Computed values

We ran effective-mass theory with HSE06 parameters and dopant level, in ionisation statistics on silicon doped with 5×10¹⁶ cm⁻³ bismuth and strained by −0.2% and found that its impurity freeze-out temperature is 132 K. We ran effective-mass theory with HSE06 parameters and dopant level, in ionisation statistics on zinc-doped GaP (doping level 1×10¹⁷/cm³, strain +0.165%) and found that its impurity freeze-out temperature is 180 K. When Cd-doped InP (5.5×10¹⁶ cm⁻³) under +0.22% strain is calculated with effective-mass theory with HSE06 parameters and dopant level, in ionisation statistics, the impurity freeze-out temperature is 139 K. When Ge-doped GaAs (1.5×10¹⁴ cm⁻³) under +0.6% strain is calculated with effective-mass theory with HSE06 parameters and dopant level, in ionisation statistics, the impurity freeze-out temperature is 45.2 K.